Calculated properties

compound  space group  system  functional  remark  result
B2 MgAu  Pm-3m  -  AM05  -  density of states within about 0.4 eV of the Fermi energy 0.277 states/eV per atom
Fe2LuSi2  I4/mmm, no. 139  -  PBEsol  -  ρ0λ along c 7.873 10⁻¹⁶ Ω m²
Sr2SnRuO6  I4/m, no. 87  -  LAK  -  largest local spin magnetic moment μ_spin 1.502 Bohr magnetons
BaPbHf2O6  P4/mmm, no. 123  -0.8% equibiaxial strain in (001)  r2SCAN  -  average electron effective mass 0.66 m_0
Ta4WZr2C7  Cm  -  WC  -  density of states within about 0.4 eV of the Fermi energy 0.288 states/eV per atom
LiBiZr2O6  P4/mmm, no. 123  -  MACE-MPA-0 (machine-learned potential)  -  volume per atom 14 Å³/atom
HgIn2Te4  Ama2, no. 40  -  LDA  -  ΔEf -0.3 eV/atom
Ta3Zr2CrN6  P3m1  -  LAK  -  theoretical band-gap energy 0.0 eV
HfTiSi4  F222  -  PET-OMat-S (machine-learned potential)  -  Voigt–Reuss–Hill shear modulus 91.15 GPa; aggregate Young's modulus Y (VRH) 222.9 GPa
ordered Sn0.25Si0.75  P-3m1, no. 164  -1.5% biaxial strain in (10-10), no Poisson relaxation  GFN1-xTB (tight binding)  without LO-TO splitting  ω_max(Γ) 481 cm⁻¹
YInO2Se  P2/m, no. 10  under an applied pressure of 10 GPa  PBEsol  -  lattice parameter a 4.397 Å; b 3.353 Å; lattice parameter c 5.894 Å; density 6.291 g/cm^3; average nearest-neighbor distance 2.241 Å; mean bond length between the Y site and its 2 nearest neighbours 2.103 Å
AuInSSe  R3m, no. 160  under an applied pressure of 6 GPa  PBE  -  relative volume change -6.636 %
VTaGe2Si2  C2, no. 5  -  SevenNet-0 (machine-learned potential)  without LO-TO splitting  ω_max(Γ) 322 cm⁻¹
Al12Sb3PAs8  Cm  +1% biaxial strain in the (001) plane  PBE0@PBE  -  theoretical lowest direct bandgap 2.699 eV
L12 ScPd3  -  fixed LuPd3 cell  r2SCAN  -  C44 69.59 GPa; Poisson's ratio (Voigt–Reuss–Hill average) 0.306; longitudinal wave velocity of the polycrystalline aggregate 4.584 km/s; S-wave velocity of the polycrystalline material 2.424 km/s; Debye temperature from elastic constants 315.6 K
GeCO4  Cc, no. 9  -  PBE0@PBE  -  theoretical band-gap energy 7.1 eV
Hf3Zr4N7  C2/m, no. 12  +1% equibiaxial strain in (100)  LDA  -  volume per atom 12 Å³/atom
ordered Hf0.25Zr0.75Se2  P-4m2, no. 115  -  MACE-MPA-0 (machine-learned potential)  -  volume per atom 24 Å³/atom
Hf3S4Se2  Cm  -  PBE+D3(BJ)  -  lattice parameter a 13.35 Å; b 3.639 Å; lattice parameter c 8.614 Å; density 6.749 g/cm^3; average nearest-neighbor distance 2.558 Å; β (conventional cell) 104.9 degrees
niobium(IV) carbide  P-6m2, no. 187  -  PET-OMAD-S (machine-learned potential)  -  total energy with respect to the NaCl-type structure 369.8 meV atom⁻¹
K2V2B2O7  P-31c, no. 163  -  PBE+U  -  net magnetic moment μ 0.0 μB/atom
NbVO5  Cm, no. 8  -1.5% equibiaxial strain in (001)  PBEsol  -  lattice parameter a 12.09 Å; b 3.644 Å; lattice parameter c 4.070 Å; density 4.145 g/cm^3; average nearest-neighbor distance 1.753 Å; d_min(O–first shell) 1.587 Å
silicon carbide  P63/mmc, no. 194  -  r2SCAN  doubtful  relative energy E_rel (reference: Cm structure) 29.08 meV atom⁻¹
ordered PbHf0.5Ti0.5O3  R3m, no. 160  -  PW91  -  direction-averaged hole mass mh (harmonic mean) 0.584 m_0